the HgInPSe (11-20) surface [No. 160] (8.4 Å film) was studied in r²SCAN, where its surface energy γ equals 0.4 J m-2.

Within WC, S_Br (next to 1 Pd) in Cs2PdHgBr6 [No. 139] (1 in 24) is found to have a total spin magnetic moment of the cell of 1 μB and a maximum local spin moment of 0.758 μB.